Computed values

With r2SCAN+rVV10, we obtain for a shorted capacitor of wurtzite Al0.67Sc0.33N (0001) between Ti-ended TiN(111) electrodes (8 cation planes thick, ordered alloy with zigzag chains of the rarer cation, rock-salt TiN strained to fit the film, single domain, with Y in place of all the outermost cations at its top interface) (remark: not checked against measurements; the electrode is strained by up to 5.6%; an interface reacted) an areal energy difference ΔE/A (polarised up minus polarised down) of 0.44 J/m^2.
With RPBE//rev-vdW-DF2, we obtain for the HfN(100) surface reaction H2O(ad) + O(ad) → 2 OH(ad) (Hf/N termination) (remark: not checked against measurements) a reaction energy at infinite separation of the adsorbed species of -1.48 eV.
With RPBE on rescaled r2SCAN geometries, we obtain for a substrate-free layer, 3.95 nm thick, parallel to the (110) plane of osmium monosilicide (space group Pm-3m, #221) (number of atomic layers N = 19) (remark: this method missed its lab check on elements' work functions) a workfunction ϕ of 4.93 eV.
With HSE06-D3(BJ)//r2SCAN+rVV10, we obtain for the reaction O-TaCl3(OH)* + H2O → O-TaCl2(OH)2* + HCl (co-reactant's ligand exchange; following O-H* + TaCl5 → O-TaCl4* + HCl and then O-TaCl4* + H2O → O-TaCl3(OH)* + HCl; the grafted Ta is bonded to one O and one OH of the surface) on α-cristobalite SiO2(101) with 4.9 single silanols per nm² (1.63 nm² cell) (remark: not checked against measurements) an energy of the separated products relative to the separated reactants of 0.07 eV, a ΔE_rxn (separated reactants → separated products, best site found) of -0.10 eV, a ΔE (separated reactants → adsorbed products, before desorption) of -0.38 eV and a volatile by-product desorption energy of 0.45 eV.
Calculations on an O atom (bonded to 3 In and 1 Ga at 1.91 to 2.52 Å) in non-crystalline In-Ga oxide of metal composition In:Ga = 2:1 (pristine, quenched model 4) with LAK on r2SCAN geometries (remark: such values missed their lab check; a learned potential made the glass; the sign means little, as η is near 1) yield an electric quadrupole coupling constant C_Q of the O-17 nucleus of -2.91 MHz.
Calculations on an O atom (bonded to 2 In and 1 Ga; 2.06 Å from the defect) at interstitial H (charge -1; as a hydroxyl; nearest metals Ga at 2.5 Å, Ga at 2.6 Å, In at 2.9 Å, In at 3.1 Å and Ga at 3.3 Å) in non-crystalline In-Ga oxide of metal composition In:Ga = 1:2 with LAK on r2SCAN geometries (remark: such values missed their lab check; a learned potential made the glass; it may ionize in a larger cell; metals trap two of the electrons, and in HSE06 such forms are almost never as stable as charge +1) yield an electric quadrupole coupling constant C_Q of the O-17 nucleus of 3.47 MHz.
With transition-state theory on RPBE with r2SCAN+rVV10's prefactor, we obtain for a single Au adatom on Cu(100) under 1.5% of biaxial tension (remark: not checked against measurements; the prefactor is assumed, and may be tenfold off) an exchange rate per path with a surface atom at 25 °C of 2.3 s⁻¹, an exchange rate per path with a surface atom at 100 °C of 580 s⁻¹, an exchange rate per path with a surface atom at 250 °C of 320000 s⁻¹ and an exchange rate per path with a surface atom at 400 °C of 1.1e+07 s⁻¹.
With PBEsol ΔSCF on r2SCAN geometries, we obtain for the Be–vacancy complex (Be_In–Vac_P) in zinc-blende indium phosphide (space group F-43m, #216) (charge +2, atom: P with 1 Be at 2.14 Å and 3 In at 2.57 to 2.59 Å, 2.1 Å from the defect) (remark: such values missed their lab check, which had only other elements; one k-point can split like atoms by about 0.3 eV) a change in phosphorus 2p binding energy from its perfect-crystal value of 0.34 eV.